Calculated properties

Within RPBE on r²SCAN geometries, vacancy-mediated Ge diffusion in RhAl (rhodium aluminide) (space group Pm-3m) (on Rh's site, paired with a vacancy of Rh, rich limits set by the pure elements or spontaneous vacancies, ignoring other compounds) (remark: the same calculation in r2SCAN missed its lab check; an upper bound; diffusion in real samples may be far faster) is found to have a Q with thermal equilibrium vacancies (Rh-rich limit) of 4.52 eV and a Q with thermal equilibrium vacancies (Al-rich limit) of 2.93 eV.
Within r2SCAN, vacancy-mediated Ge diffusion in MoC (molybdenum monocarbide) (space group P-6m2) (on C's site, paired with a vacancy of C, rich limits set by the pure elements or spontaneous vacancies, ignoring other compounds) (remark: this method missed its lab check; diffusion in real samples may be far faster) is found to have a Q with thermal equilibrium vacancies (Mo-rich limit) of 4.33 eV and a Q with thermal equilibrium vacancies (C-rich limit) of 4.76 eV.
Mg migration by the vacancy mechanism in Ni2Al3 (space group P-3m1) (on Al's site, paired with a vacancy of Al, rich limits set by the pure elements or spontaneous vacancies, ignoring other compounds) was studied in RPBE on r²SCAN geometries (remark: the same calculation in r2SCAN missed its lab check; an upper bound; diffusion in real samples may be far faster), where its Q with thermal equilibrium vacancies (Ni-rich limit) equals 2.43 eV and its Q with thermal equilibrium vacancies (Al-rich limit) equals 3.42 eV.
Within r2SCAN, vacancy-mediated Ta diffusion in NbC (columbium carbide) (space group Fm-3m) (on Nb's site, paired with a vacancy of Nb, rich limits set by the pure elements or spontaneous vacancies, ignoring other compounds) (remark: this method missed its lab check; diffusion in real samples may be far faster) is found to have a Q with thermal equilibrium vacancies (Nb-rich limit) of 8.22 eV and a Q with thermal equilibrium vacancies (C-rich limit) of 8.16 eV.